Simulation summary

| Compound | Symmetry | Case | Method | Calculated smallest direct gap [eV] |
|---|---|---|---|---|
| Mo<sub>4</sub>Se<sub>5</sub>Te<sub>3</sub> | Pm, no. 6 | - | HSE | 1.326 |
| Sr2ZrTiO6 | P4mm | at 6 GPa | GGA-PBEsol | 2.632 |